m-ZrO2, Cl(O)-Nb(Zr) associate, net charge +1, electron spin 1/2, host O site with 3 bonds to Zr averaging 2.09 Å, symmetry close to C1 / r2SCAN on HSE06 geometries / net unpaired spin on all chlorine atoms combined: 0.03 electrons / net unpaired spin on all niobium atoms combined: 0.70 electrons / net unpaired spin on all oxygen atoms combined: 0.20 electrons / net unpaired spin on all zirconium atoms combined: 0.07 electrons